Li₃As (lithium arsenide) (space group P6₃/mmc)
functional: PBE
shear modulus (Hill average): 32.20 GPa
Young's modulus (Hill average): 74.07 GPa
elastic constant C11: 93.08 GPa
elastic constant C12: 17.46 GPa
elastic constant C13: 3.77 GPa

LaThRu₆B₄ (space group P6/mmm), (101̄0)-plane biaxial strain: -2%
functional: r2SCAN
volume: 13.2 Å³ per atom